First-principles data

crystal, space group, functional, result
CoPd2, Immm, DFT-r2SCAN, avg. on-site spring constant k of Co 99 N/m; avg. on-site spring constant k of Pd 159 N/m
YScO2S, "P4mm, no. 99", DFT-r2SCAN, avg. on-site spring constant k of Y 190 N/m; avg. on-site spring constant k of Sc 278 N/m; avg. on-site spring constant k of O 205 N/m; avg. on-site spring constant k of S 95 N/m